crystal, symmetry, case, theory, remark, result
AlFe3(110), Fm-3m, film 8.1 angstroms in thickness, LDA, -, average DOS within approximately ±0.2 eV of the Fermi level 1.022 states/eV per atom; spin polarization P close to the Fermi level -45.13 %; largest on-site spin moment 2.354 μ_B
Ga3NP2, P3m1, "C_N center, 1-in-4 replacement", GGA-PBEsol, -, "cell parameter a 3.605 angstrom; c 9.081 angstrom; ⟨dNN⟩ (dopant site, 4-fold coordination) 2.059 angstrom; volume change per atom -0.327 %"
Zn2GaScIn2O8, Pm, -, GGA-PBEsol, -, V/N 12.1 Å³/atom
CuSnO2, P4mm, "sheet, 5 layers", PBE+D3(BJ), "doubtful: the k-mesh, or the interpolation on it, may be too coarse", cleaving energy 0.49 J m⁻²